Calculated properties

| crystal | system | method | result |
|---|---|---|---|
| two-atom system of uncharged H and Co in free space | lowest-energy electronic solution found | scalar-relativistic r2SCAN | energy of the HOMO with the atoms 0.6 Å apart -5.50 eV; energy of the HOMO with the atoms 0.7 Å apart -5.38 eV; energy of the HOMO with the atoms 0.8 Å apart -3.49 eV; energy of the HOMO with the atoms 0.9 Å apart -3.63 eV; energy of the HOMO with the atoms 1 Å apart -5.10 eV; energy of the HOMO with the atoms 1.1 Å apart -4.97 eV |
| two-atom system of uncharged Sc and Cr in free space | lowest-energy electronic solution found | scalar-relativistic r2SCAN | energy of the HOMO with the atoms 0.2 Å apart -4.23 eV; energy of the HOMO with the atoms 0.25 Å apart -4.04 eV; energy of the HOMO with the atoms 0.3 Å apart -2.94 eV; energy of the HOMO with the atoms 0.35 Å apart -2.97 eV; energy of the HOMO with the atoms 0.4 Å apart -2.77 eV; energy of the HOMO with the atoms 0.45 Å apart -2.58 eV |
| two-atom system of uncharged Mo and Ba in free space | lowest-energy electronic solution found | scalar-relativistic r2SCAN | energy of the HOMO with the atoms 1.4 Å apart -3.96 eV; energy of the HOMO with the atoms 1.5 Å apart -4.10 eV; energy of the HOMO with the atoms 1.6 Å apart -3.85 eV; energy of the HOMO with the atoms 1.8 Å apart -3.49 eV; energy of the HOMO with the atoms 2 Å apart -3.23 eV; energy of the HOMO with the atoms 2.2 Å apart -2.80 eV |
| Si + Si system (two neutral atoms in free space) | lowest-energy electronic solution found | scalar-relativistic r2SCAN | energy of the HOMO with the atoms 0.125 Å apart -3.97 eV; energy of the HOMO with the atoms 0.15 Å apart -4.34 eV; energy of the HOMO with the atoms 0.2 Å apart -5.17 eV; energy of the HOMO with the atoms 0.25 Å apart -5.94 eV; energy of the HOMO with the atoms 0.3 Å apart -6.09 eV; energy of the HOMO with the atoms 0.35 Å apart -5.25 eV |
| two-atom system of uncharged Ca and Mn in free space | lowest-energy electronic solution found | scalar-relativistic r2SCAN | energy of the HOMO with the atoms 1.8 Å apart -3.43 eV; energy of the HOMO with the atoms 2 Å apart -3.06 eV; energy of the HOMO with the atoms 2.2 Å apart -2.73 eV; energy of the HOMO with the atoms 2.4 Å apart -3.30 eV; energy of the HOMO with the atoms 2.6 Å apart -3.27 eV; energy of the HOMO with the atoms 2.8 Å apart -2.96 eV |
| an isolated pair of neutral C and Ti atoms | lowest electronic state found | scalar-relativistic r2SCAN | energy of the HOMO with the atoms 1.4 Å apart -3.72 eV |
| two-atom system of uncharged Na and Os in free space | lowest-energy electronic solution found | scalar-relativistic r2SCAN | energy of the HOMO with the atoms 0.6 Å apart -4.78 eV; energy of the HOMO with the atoms 0.7 Å apart -4.73 eV; energy of the HOMO with the atoms 0.8 Å apart -4.21 eV; energy of the HOMO with the atoms 0.9 Å apart -3.60 eV; energy of the HOMO with the atoms 1 Å apart -2.35 eV; energy of the HOMO with the atoms 1.1 Å apart -2.84 eV |
| two-atom system of uncharged Br and Sr in free space | lowest-energy electronic solution found | scalar-relativistic r2SCAN | energy of the HOMO with the atoms 2.2 Å apart -3.23 eV; energy of the HOMO with the atoms 2.4 Å apart -3.41 eV |